crystal & space group & case & method & remark & result \\
\hline
aluminum nitride AlN & - & Ga_Al–V_Al pair, charge -3, atom: N with 3 Al at 1.78 to 1.80 Å, 2.1 Å from the defect & HSE06 ΔSCF on r2SCAN geometries & such values missed their lab check & N 1s BE shift vs. pristine crystal -3.05 eV \\
bare Mo(110) & - & N atom (bonded to 2 C and Hf, and to Mo of the surface; one of 3 alike) of intact adsorbed Hf(NEtMe)4, coverage 0.65 per nm² & r2SCAN ΔSCF on r2SCAN+rVV10 geometries & not checked against measurements & core-level N 1s binding-energy shift (relative to N bonded to 2 C and Hf in gaseous Hf(NEtMe)4, after adding the adsorbate-free surface's work function) 0.53 eV; initial-state part of the N 1s shift (relative to N bonded to 2 C and Hf in gaseous Hf(NEtMe)4, after adding the adsorbate-free surface's work function) 2.65 eV; final-state (screening) part of the N 1s shift (relative to N bonded to 2 C and Hf in gaseous Hf(NEtMe)4, after adding the adsorbate-free surface's work function) -2.12 eV \\
Al2O3 on GaN(0001) & - & N atom (bonded to 3 Ga at 1.84 Å; 2.3 Å from the defect's centre; 6.4 Å into the GaN from the interface at the N face (000-1) of GaN) at a Ga vacancy (charge -3; 4.2 Å into the GaN from the interface at the N face (000-1) of GaN) in a stack & PBEsol ΔSCF on HSE06 geometries & atoms' shifts narrowly missed their lab check; one small model of the interface; the glass has partly ordered & N 1s chemical shift relative to the same atom in the absence of the defect -2.30 eV; initial-state part of the defect-induced N 1s BE shift (same atom, with vs. without the defect) -2.34 eV; N 1s chemical shift due to final-state effects, relative to the same atom in the defect-free system 0.04 eV \\
SiO2/Si3N4 & - & N atom (bonded to 2 Si at 1.72 to 1.77 Å and 1 Sb at 2.18 Å; bonded to the added Sb; 5.1 Å into the amorphous Si3N4 from the other interface) at a Si dangling bond (backed by three N) with Sb in place of the Si (charge 0; 6.6 Å into the amorphous Si3N4 from the interface) in a stack & PBEsol ΔSCF on HSE06 geometries & atoms' shifts narrowly missed their lab check; one small model of the interface & N 1s chemical shift from the average binding energy in the bulk-like region of the amorphous Si3N4 in the absence of the defect -0.31 eV; initial-state (IS) core-level shift ΔE_IS of N 1s, with the mean binding energy inside the defect-free amorphous Si3N4 taken as zero 0.15 eV; total minus initial-state N 1s BE shift, both measured from the mean line inside the amorphous Si3N4 with the defect absent -0.46 eV \\
clean Pd(111) surface & - & N atom (in F2N; bonded to 2 F, and to Pd of the surface) of reacted NF3 (split into F2N (on Pd) and F (on Pd)), surface concentration Γ = 0.95 nm⁻² & RPBE ΔSCF on r2SCAN+rVV10 geometries & not checked against measurements; other products may be lower & N 1s BE shift from N with 3 bonded F neighbors in NF3 vapor (WF of the adsorbate-free surface added) -8.16 eV \\
hydroxylated monoclinic ZrO2 (-111) facet with 4.5 μ-OH groups per nm² & - & N atom (in C4H13N2Si; bonded to 2 C and Si) of the adsorbed product of the step O-H* + SiH(NMe2)3 → O-SiH(NMe2)2* + HNMe2, surface concentration Γ = 0.75 nm⁻² & PBEsol ΔSCF on r2SCAN+rVV10 geometries & not checked against measurements; the product may have lower forms & ΔBE(N 1s) vs. N bonded to 2 C and Si in SiH(NMe2)3(g) -0.22 eV \\
Si3N4/GaN stack with interfaces on the polar GaN faces & - & N atom (bonded to 4 Si at 1.77 to 1.96 Å; 3.4 Å from the defect's centre; 3.6 Å into the amorphous Si3N4 from the interface at the Ga face (0001) of GaN) at an N vacancy (charge +3; 5.3 Å into the amorphous Si3N4 from the interface at the N face (000-1) of GaN) in a stack & PBEsol ΔSCF on HSE06 geometries & atoms' shifts narrowly missed their lab check; one small model of the interface; includes a wider rearrangement of the stack & N 1s chemical shift relative to the same atom in the absence of the defect 2.25 eV; initial-state part of the defect-induced N 1s BE shift (same atom, with vs. without the defect) 2.34 eV; N 1s chemical shift due to final-state effects, relative to the same atom in the defect-free system -0.09 eV \\
HfO2(-111) (monoclinic, hydroxylated, 2.3 terminal OH nm⁻² + 2.3 bridging OH nm⁻²) & - & N atom (bonded to 2 C and Sn, and to Hf of the surface; one of 2 alike) of intact adsorbed Sn(NMe2)4, surface concentration Γ = 0.76 nm⁻² & r2SCAN ΔSCF on r2SCAN+rVV10 geometries & not checked against measurements; at best metastable, as a reacted form is lower & shift in N 1s binding energy from that of N bonded to 2 C and Sn in tetrakis(dimethylamido)tin(IV) vapour -0.18 eV; initial-state contribution to the N 1s core-level shift relative to N bonded to 2 C and Sn in gas-phase Sn(NMe2)4 1.10 eV; final-state (screening) part of the N 1s shift relative to N bonded to 2 C and Sn in gaseous Sn(NMe2)4 -1.28 eV \\
gallium nitride GaN & - & Ir_i center, charge -1, atom: N with 3 Ga at 1.85 to 1.95 Å and 1 Ir at 2.10 Å, 2.1 Å from the defect & PBEsol ΔSCF on r2SCAN geometries & such values missed their lab check & N 1s BE shift vs. pristine crystal -1.33 eV \\
Ge(100)-(2×1), with one H on each dimer atom & - & N atom (in C6H14N; bonded to 2 C, and to Ge of the surface) of the adsorbed product of the step Ge-H* + SiH3(NiPr2) → Ge-NiPr2* + SiH4, coverage 0.78 per nm² & PBEsol ΔSCF on r2SCAN+rVV10 geometries & not checked against measurements; the product may have lower forms & N 1s binding energy shift relative to N bonded to 2 C and Si in gas-phase SiH3(NiPr2) -1.59 eV \\
SiO2(101) (α-cristobalite, single SiOH: 4.9 nm⁻²) & - & N atom (in C6H20N4Ta; bonded to 2 H and Ta; accepting an H bond from O) of the adsorbed product of the step O-Ta(NMe2)4* + NH3 → O-Ta(NH2)(NMe2)3* + HNMe2 (earlier: Ta(NMe2)5 binds at O-H and loses NMe2 as HNMe2), surface concentration Γ = 0.61 nm⁻² & HSE06 ΔSCF on r2SCAN+rVV10 geometries & not checked against measurements; the product may have lower forms & N 1s binding energy shift relative to N bonded to 3 H in gas-phase NH3 -1.99 eV \\
amorphous InGaZnO4 with 6.9 OH groups/nm² & - & N atom (in C4H12N2Zr; bonded to 2 C and Zr) of the adsorbed product of the step O-H* + O-Zr(NMe2)3* → (O)2Zr(NMe2)2* + HNMe2 (earlier: Zr(NMe2)4 binds at O-H and loses NMe2 as HNMe2), surface concentration Γ = 0.86 nm⁻² & PBEsol ΔSCF on r2SCAN+rVV10 geometries & not checked against measurements; one small patch, and a learned potential made the glass; the surface is metastable, as it has a lower form; the product may have lower forms & binding-energy shift of the N 1s photoelectron peak relative to the N site bonded to 2 C and Zr in the gas-phase TDMAZ precursor -0.64 eV \\
Si(100)-(2×1), with one H on each dimer atom & - & N atom (in C8H18N2Ni; bonded to 2 C and Ni; one of 2 alike) of the adsorbed product of the step Si-H* + Ni(iPr-amd)2 → Si-Ni(iPr-amd)* + HiPr-amd (iPr-amd = N,N'-diisopropylacetamidinato), coverage 0.85 per nm² & HSE06 ΔSCF on r2SCAN+rVV10 geometries & not checked against measurements; the product may have lower forms & N 1s binding energy shift relative to N bonded to 3 H in gas-phase NH3 -3.05 eV \\
Si0.5Ge0.5(100), with OH on each dimer's Si and H on its Ge, on alternate sides of the row & - & N atom (in F2N; bonded to 2 F, and to Ge of the surface) of reacted NF3 (split into F2N (on Ge) and F (on Si)), coverage 0.82 per nm² & r2SCAN ΔSCF on r2SCAN+rVV10 geometries & not checked against measurements; one random arrangement of the alloy; other products may be lower; less sure, as electrons probably drifted into a level that the hole pulls down & N 1s binding energy shift relative to N bonded to 3 F in gas-phase NF3 -7.99 eV; electronic relaxation part of the nitrogen 1s XPS shift, referenced to N attached to 3 F in NF3 vapour -3.83 eV \\
clean Pt(111) surface & - & N atom (in C2H6N; bonded to 2 C, and to 2 Pt of the surface) of the adsorbed product of the step Ti(NMe2)4 → Ti(NMe2)3* + NMe2*, surface concentration Γ = 0.94 nm⁻² & RPBE ΔSCF on r2SCAN+rVV10 geometries & not checked against measurements; the program warned about the relaxation's electronic state; the product may have lower forms & N 1s binding energy shift with respect to N bound to 2 C and one Ti in gas-phase TDMAT (work function of the adsorbate-free surface added) 1.31 eV \\
hydroxylated β-Ga2O3(010) surface with 5.8 terminal and 5.8 bridging OH groups per nm² & - & N atom (in H3N2; bonded to 2 H and N; accepting an H bond from O, donating an H bond to O) of the adsorbed product of the step OH* + N2H4 → NHNH2* + H2O, surface concentration Γ = 0.73 nm⁻² & HSE06 ΔSCF on r2SCAN+rVV10 geometries & not checked against measurements; the product may have lower forms & N 1s core-level shift with respect to N bound to 2 H and another N in gaseous N2H4 -1.23 eV \\
bare TiN(100) & - & N atom (in C10H24N3W; bonded to C and W) of the adsorbed product of the step W(NtBu)2(NMe2)2 → W(NtBu)2(NMe2)* + NMe2*, coverage 0.86 per nm² & RPBE ΔSCF on r2SCAN+rVV10 geometries & not checked against measurements; the product may have lower forms & core-level N 1s binding-energy shift (relative to N bonded to C and W in gaseous W(NtBu)2(NMe2)2, after adding the adsorbate-free surface's work function) -1.93 eV \\
clean Cu(111) surface & - & N atom (bonded to 2 H and C, and to Cu of the surface; one of 2 alike) of intact adsorbed ethylenediamine, surface concentration Γ = 1.14 nm⁻² & r2SCAN ΔSCF on r2SCAN+rVV10 geometries & not checked against measurements & core-level N 1s binding-energy shift (relative to N bonded to 2 H and C in gaseous ethylenediamine, a mean over 2 such atoms, after adding the adsorbate-free surface's work function) 0.05 eV; initial-state part of the N 1s shift (relative to N bonded to 2 H and C in gaseous ethylenediamine, a mean over 2 such atoms, after adding the adsorbate-free surface's work function) 3.06 eV; final-state (screening) part of the N 1s shift (relative to N bonded to 2 H and C in gaseous ethylenediamine, a mean over 2 such atoms, after adding the adsorbate-free surface's work function) -3.01 eV \\
h-BN & P63/mmc, #194 & B_N–Mg_B pair, at the measured lattice, charge +1, atom: N with 3 B at 1.47 to 1.48 Å and 1 Mg at 2.26 Å, 2.3 Å from the defect & HSE06 ΔSCF on r2SCAN geometries & such values missed their lab check & N 1s BE shift vs. pristine crystal 1.64 eV \\
Al0.25Ga0.75N grown pseudomorphically on GaN(0001) & - & N atom (bonded to 4 Ga at 1.94 to 1.96 Å; 3.2 Å from the defect's centre; 4.2 Å into the GaN from the interface at the Ga face (0001) of GaN) at an N vacancy (charge 0; spin moment 1 μB; 4.2 Å into the GaN from the interface at the Ga face (0001) of GaN) in a stack & HSE06 ΔSCF & atoms' shifts narrowly missed their lab check; one small model of the interface; the alloy is an ordered stand-in; the mean of any spin-split line & N 1s core-level shift relative to the mean binding energy inside defect-free GaN -0.11 eV \\
surface-hydroxylated (0001) α-Al2O3 (areal density of bridging OH = 15.3 nm⁻²) & - & N atom (in a molecule with no bond to the surface; bonded to 2 C and Hf; one of 4 alike) of intact adsorbed Hf(NEt2)4, surface concentration Γ = 0.73 nm⁻² & PBEsol ΔSCF on r2SCAN+rVV10 geometries & not checked against measurements & N 1s binding energy shift with respect to N bonded to 2 C and Hf in gas-phase tetrakis(diethylamido)hafnium -0.68 eV \\
β-Si3N4(0001) with 6.0 NH2 and 6.0 NH per nm² & - & N atom (in a molecule with no bond to the surface; bonded to 2 C and Hf; accepting an H bond from N; one of 4 alike) of intact adsorbed Hf(NMe2)4, coverage 0.67 per nm² & HSE06 ΔSCF on r2SCAN+rVV10 geometries & not checked against measurements & N 1s CLS vs. the N site with one Hf and 2 C as bonded neighbours in gas-phase TDMAHf -0.69 eV \\
Si3N4/Al0.25Ga0.75N stack with interfaces on the polar Al0.25Ga0.75N faces & - & N atom (bonded to 1 N at 1.65 Å, 2 Si at 1.75 to 1.86 Å and 1 Ga at 2.10 Å; 3.4 Å from the defect's centre; 1.3 Å into the amorphous Si3N4 from the interface at the metal face (0001) of Al0.25Ga0.75N) at an N dangling bond (backed by two Si and one Al) with Se in place of the N (charge +2; 1.4 Å into the amorphous Si3N4 from the interface at the metal face (0001) of Al0.25Ga0.75N) in a stack & PBEsol ΔSCF on HSE06 geometries & atoms' shifts narrowly missed their lab check; one small model of the interface; includes a wider rearrangement of the stack; its carriers may lie in a trap of the stack's own; a bond of the stack has broken; a final state kept from drawing electrons into an empty level & N 1s chemical shift relative to the same atom in the absence of the defect 2.89 eV; initial-state part of the defect-induced N 1s BE shift (same atom, with vs. without the defect) 3.26 eV; N 1s chemical shift due to final-state effects, relative to the same atom in the defect-free system -0.37 eV \\
gaseous N-methylmethanimine (MeNCH2) & - & N atom (bonded to 2 C), free molecule & all-electron r2SCAN ΔSCF on r2SCAN+rVV10 geometries & - & N 1s binding energy shift relative to N bonded to 3 H in gas-phase NH3 -0.34 eV \\
Ru(0001) with 1 ML of H in fcc sites & - & N atom (in a molecule with no bond to the surface; bonded to 2 C and Si; one of 2 alike) of intact adsorbed SiMe2(NMe2)2, surface concentration Γ = 0.99 nm⁻² & RPBE ΔSCF on r2SCAN+rVV10 geometries & not checked against measurements; at best metastable, as a reacted form is lower; the hole is probably overscreened in this small cell & work-function-corrected N 1s BE shift (adsorbate-free surface Φ added) relative to N bonded to 2 C and Si in gas-phase Me2Si(NMe2)2 -0.58 eV \\
bare Rh(111) & - & N atom (bonded to 2 C and Al, and to Rh of the surface; one of 3 alike) of intact adsorbed Al(NMe2)3, coverage 1.01 per nm² & r2SCAN ΔSCF on r2SCAN+rVV10 geometries & not checked against measurements & core-level N 1s binding-energy shift (relative to N bonded to 2 C and Al in gaseous Al(NMe2)3, after adding the adsorbate-free surface's work function) 0.31 eV; initial-state part of the N 1s shift (relative to N bonded to 2 C and Al in gaseous Al(NMe2)3, after adding the adsorbate-free surface's work function) 3.01 eV; final-state (screening) part of the N 1s shift (relative to N bonded to 2 C and Al in gaseous Al(NMe2)3, after adding the adsorbate-free surface's work function) -2.70 eV \\
SiO2/GaN(1-100) & - & N atom (bonded to 4 Ga at 1.88 to 2.01 Å; 3.3 Å from the defect's centre; 3.4 Å into the GaN from the interface) at an N vacancy (charge +3; 4.4 Å into the GaN from the interface) in a stack & HSE06 ΔSCF & atoms' shifts narrowly missed their lab check; one small model of the interface & N 1s chemical shift relative to the same atom in the absence of the defect 1.52 eV \\
hafnium zirconium oxide HfZrO4 & Pc, #7 & N_O–Sr_Hf pair, polar orthorhombic phase, Hf and Zr in alternate (001) planes, charge +1, on the O site with 2 Hf at 2.04 to 2.13 Å and 1 Zr at 2.17 Å, atom: N with 2 O at 1.46 to 1.47 Å, 1 Zr at 2.20 Å, 1 Sr at 2.41 Å and 1 Hf at 2.54 Å, part of the defect & HSE06 ΔSCF on r2SCAN geometries & such values missed their lab check & N 1s core-level shift with respect to N_O in the -1 charge state 5.88 eV \\
nitrided SiO2 film on the polar 4H-SiC surfaces & - & N atom (bonded to 3 Si at 1.77 to 1.82 Å; 2.9 Å from the defect's centre; 0.9 Å into the 4H-SiC from the interface at the C face (000-1) of 4H-SiC) at interstitial H (charge -1; 0.2 Å into the amorphous SiO2 from the interface at the C face (000-1) of 4H-SiC) in a stack & r2SCAN ΔSCF on HSE06 geometries & atoms' shifts narrowly missed their lab check; one small model of the interface; atoms move off their sites & N 1s chemical shift relative to the same atom in the absence of the defect -0.44 eV \\
zinc selenide ZnSe & - & N_Se–V_Se pair, charge +1, atom: N with 4 Zn at 1.91 to 1.99 Å, part of the defect & HSE06 ΔSCF on r2SCAN geometries & such values missed their lab check & N 1s core-level shift with respect to N_Se in the -1 charge state 0.75 eV \\
Si4O5N2 on (001) silicon & - & N atom (bonded to 3 Si at 1.70 to 1.72 Å; 4.7 Å from the defect's centre; 3.7 Å into the amorphous Si4O5N2 from the other interface) at interstitial H (charge -1; 4.2 Å into the amorphous Si4O5N2 from the interface) in a stack & PBEsol ΔSCF on HSE06 geometries & atoms' shifts narrowly missed their lab check; one small model of the interface & N 1s chemical shift from the average binding energy in the bulk-like region of the amorphous Si4O5N2 in the absence of the defect -0.27 eV; initial-state (IS) core-level shift ΔE_IS of N 1s, with the mean binding energy inside the defect-free amorphous Si4O5N2 taken as zero -0.45 eV; total minus initial-state N 1s BE shift, both measured from the mean line inside the amorphous Si4O5N2 with the defect absent 0.18 eV \\